Computed values

Calculations on a Zn atom (with a share of the trapped electrons; neighbours O at 1.92, 2.03 and 2.11 Å; nearest metal In at 2.49 Å; 4.28 Å from the defect) at interstitial H (charge -1; as a hydroxyl; nearest metals In at 2.3 Å, In at 2.5 Å, Zn at 2.5 Å, Zn at 2.6 Å and Zn at 2.7 Å) in amorphous In-Ga-Zn-O (In:Ga:Zn = 2:1:3) with r2SCAN ΔSCF (remark: not checked against measurements; a learned potential made the glass; metals trap two of the electrons, and in HSE06 such forms are almost never as stable as charge +1; without the cell's charged background, about 0.2 eV higher per unit of positive charge) yield an EB(Zn 2p) − ⟨EB(Zn 2p, defect-free film)⟩ of -0.02 eV.

Calculations on a Zn atom (neighbours O at 1.91, 1.99, 2.00 and 2.07 Å; nearest metal Ga at 2.96 Å; 2.43 Å from the defect) at interstitial H (charge +1; as a hydroxyl; nearest metals Zn at 2.3 Å, Zn at 2.4 Å, Zn at 2.5 Å, Zn at 2.6 Å and In at 2.8 Å) in amorphous In-Ga-Zn-O (In:Ga:Zn = 1:3:6) with LAK ΔSCF on r2SCAN geometries (remark: not checked against measurements; a learned potential made the glass; includes a lasting rearrangement of the glass; without the cell's charged background, about 0.2 eV higher per unit of positive charge) yield an EB(Zn 2p) − ⟨EB(Zn 2p, defect-free film)⟩ of -0.33 eV.

Calculations on a Zn atom (with a share of the trapped electrons; neighbours O at 1.98, 2.10 and 2.16 Å; nearest metal Zn at 2.37 Å; 3.68 Å from the defect) at interstitial H (charge -1; as a hydroxyl; nearest metals Ga at 2.3 Å, Zn at 2.4 Å, Ga at 2.6 Å, Ga at 2.7 Å and Zn at 2.8 Å) in amorphous Ga-Zn-O with Ga:Zn = 1:2 with HSE06 ΔSCF on r2SCAN geometries (remark: not checked against measurements; a learned potential made the glass; it may ionize in a larger cell; metals trap two of the electrons, and in HSE06 such forms are almost never as stable as charge +1; without the cell's charged background, about 0.2 eV higher per unit of positive charge) yield an EB(Zn 2p) − ⟨EB(Zn 2p, defect-free film)⟩ of -0.84 eV.

With r2SCAN ΔSCF, we obtain for a Zn atom (neighbours O at 1.94, 1.96 and 2.01 Å; H at 1.66 Å; nearest metal Zn at 2.58 Å; 1.66 Å from the defect) at interstitial H (charge -1; as H on metal; nearest metals Zn at 1.7 Å, Zn at 1.7 Å, Zn at 2.6 Å, Zn at 2.7 Å and Zn at 2.9 Å) in amorphous In-Zn-O with In:Zn = 1:2 (remark: not checked against measurements; a learned potential made the glass; usually not the lowest form at this charge; includes a lasting rearrangement of the glass; without the cell's charged background, about 0.2 eV higher per unit of positive charge) an EB(Zn 2p) − ⟨EB(Zn 2p, defect-free film)⟩ of 0.15 eV.

Calculations on a Zn atom (bonded to 4 O at 1.89 to 2.10 Å; 1.3 Å from the defect's centre; 2.1 Å into the amorphous InGa3Zn2O8 from the interface) at a Ga vacancy with added H (charge -2; 1.6 Å into the amorphous InGa3Zn2O8 from the interface) in a stack of amorphous Al2O3/amorphous InGa3Zn2O8 heterostructure with HSE06 ΔSCF (remark: atoms' shifts narrowly missed their lab check; one small model of the interface; includes a wider rearrangement of the stack; atoms move off their sites) yield a core-level shift (CLS) of Zn 2p from its mean binding energy inside the pristine (defect-free) amorphous InGa3Zn2O8 of -0.87 eV.

With r2SCAN ΔSCF, we obtain for a Zn atom (neighbours O at 1.96, 1.97, 2.00 and 2.07 Å; nearest metal Zn at 2.67 Å; 2.36 Å from the defect) at interstitial H (charge +1; as a hydroxyl; nearest metals Zn at 2.4 Å, Zn at 2.4 Å, Zn at 2.5 Å, Zn at 2.5 Å and Zn at 2.7 Å) in amorphous Ga-Zn oxide (Ga:Zn = 1:5) (remark: not checked against measurements; a learned potential made the glass; without the cell's charged background, about 0.2 eV higher per unit of positive charge) an EB(Zn 2p) − ⟨EB(Zn 2p, defect-free film)⟩ of 0.07 eV.

Calculations on a Zn atom (neighbours O at 1.93, 2.02, 2.04 and 2.25 Å; H at 1.82 Å; nearest metal In at 2.80 Å; 1.82 Å from the defect) at an O vacancy with one H 2.2 Å away (charge -1; as H on metal; the missing O was bonded to 1 In, 1 Ga and 2 Zn; the metals nearest to the vacant site are Ga at 1.7 Å, Zn at 1.8 Å, Zn at 2.3 Å, In at 2.4 Å and Zn at 2.9 Å) in InGaZnO4 (amorphous, quench rate = 3 K/ps) with r2SCAN ΔSCF (remark: not checked against measurements; a learned potential made the glass; metals trap two of the electrons, and in HSE06 such forms are almost never as stable as charge +1; without the cell's charged background, about 0.2 eV higher per unit of positive charge) yield an EB(Zn 2p) − ⟨EB(Zn 2p, defect-free film)⟩ of -0.05 eV.

Calculations on Sc on Zn's site in zinc-blende ZnS (F-43m) (charge +1, atom: Zn with 4 S at 2.31 to 2.38 Å, 3.9 Å from the defect) with HSE06 ΔSCF on r2SCAN geometries (remark: such values missed their lab check, which had only other elements) yield a Zn 2p XPS chemical shift relative to the defect-free host of 0.44 eV.